SrNb2O4 (Pbcm, #57) / G0W0 with spin-orbit coupling / calculated bandgap energy: 1.85 eV
Mg18Zn8FeO27 (C2/m, #12) / HSE / calculated bandgap energy: 2.78 eV
ordered Mg0.2Hg0.4Cd0.4Te (I-4m2, #119) / HSE / calculated bandgap energy: 1.05 eV
Be31CoO32 (Fmm2, #42) / r2SCAN0 / calculated bandgap energy: 6.94 eV
In8TiSi7O28 (Cm, #8), without spin polarization / B3LYP / calculated bandgap energy: 4.81 eV
CaCd24Be7O32 (Cm, #8) / HSE / calculated bandgap energy: 1.89 eV
Ca(OH)2 (P21/c) / DD-RSH-CAM / calculated bandgap energy: 8.69 eV
tungsten dinitride (P6422, #181) / an optimally tuned hybrid with spin-orbit coupling / calculated bandgap energy: 1.54 eV